1. Ba(PF6)2 (P-4m2): r²SCAN and r²SCAN+rVV10 refractive indices for light polarised (across c) 1.356, refractive indices for light polarised (along c) 1.351
2. B3 Ba5 Br1 O9 (C222$_1$, No. 20): r2SCAN refractive indices for light polarised (along a) 1.787, refractive indices for light polarised (along b) 1.773, refractive indices for light polarised (along c) 1.769
3. magnesium zinc selenide MgZnSe$_2$ (I$\bar{4}$2d, No. 122): r2SCAN refractive indices for light polarised (across c) 2.270, refractive indices for light polarised (along c) 2.286
4. magnesium hafnium oxide MgHfO$_3$ (R3c, No. 161): r2SCAN refractive indices for light polarised (across c) 1.968, refractive indices for light polarised (along c) 1.942
5. CdGeN2 (Pna21): r2SCAN refractive indices for light polarised (along a) 2.444, refractive indices for light polarised (along b) 2.483, refractive indices for light polarised (along c) 2.480
6. POF (P21): r²SCAN and r²SCAN+rVV10 refractive indices for light polarised (at θ = 86° from z and φ = 0° from x) 1.506, refractive indices for light polarised (at θ = 4° from z and φ = 180° from x) 1.661, refractive indices for light polarised (along b) 1.743
7. Cs1 S4 Si1 Sm1 (P2$_1$2$_1$2$_1$, No. 19): r2SCAN refractive indices for light polarised (along a) 2.165, refractive indices for light polarised (along b) 2.123, refractive indices for light polarised (along c) 1.954
8. Ba3TiMoO8 (R3m): r2SCAN refractive indices for light polarised (across c) 1.902, refractive indices for light polarised (along c) 1.927
9. yttrium scandium indium sulfide Y$_2$ScInS$_6$ (R3, No. 146): r2SCAN refractive indices for light polarised (across c) 2.563, refractive indices for light polarised (along c) 2.557
10. copper gold aluminum telluride CuAuAl$_2$Te$_4$ (I$\bar{4}$, No. 82): r²SCAN and r²SCAN+rVV10 refractive indices for light polarised (across c) 3.069, refractive indices for light polarised (along c) 3.039
11. barium gallium aluminum oxide BaGaAlO$_4$ (C2, No. 5): r2SCAN refractive indices for light polarised (at θ = 37° from z and φ = 180° from x) 1.722, refractive indices for light polarised (along b) 1.744, refractive indices for light polarised (at θ = 53° from z and φ = 0° from x) 1.755
12. Al3 As1 Te3 (Cm, No. 8): r2SCAN refractive indices for light polarised (along b) 2.759, refractive indices for light polarised (at θ = 12° from z and φ = 0° from x) 2.789, refractive indices for light polarised (at θ = 78° from z and φ = 180° from x) 2.812
13. barium strontium zirconium oxide BaSrZrO$_4$ (I4mm, No. 107): r2SCAN refractive indices for light polarised (across c) 1.996, refractive indices for light polarised (along c) 2.027
14. Cd2 Se1 Te2 Zn1 (Cmc2$_1$, No. 36): r2SCAN refractive indices for light polarised (along a) 2.692, refractive indices for light polarised (along b) 2.663, refractive indices for light polarised (along c) 2.672
15. TeSe (P1): r²SCAN and r²SCAN+rVV10 refractive indices for light polarised (at θ = 73° from z and φ = 49° from x) 3.916, refractive indices for light polarised (at θ = 84° from z and φ = 141° from x) 3.952, refractive indices for light polarised (at θ = 18° from z and φ = −111° from x) 4.921
16. silver zinc gallium telluride AgZn$_2$GaTe$_4$ (I$\bar{4}$2m, No. 121): r²SCAN and r²SCAN+rVV10 refractive indices for light polarised (across c) 2.963, refractive indices for light polarised (along c) 2.964